crystal & space group & case & method & phonon frequency at 50% of cumulative κ$_{lat}$ (grain size 100 nm) [cm-1] & phonon frequency at 90% of cumulative κ$_{lat}$ (grain size 100 nm) [cm-1] \\
\hline
SnP$_2$O$_7$ & P2$_1$/c & T/K = 600 & r²SCAN & 86 & 487 \\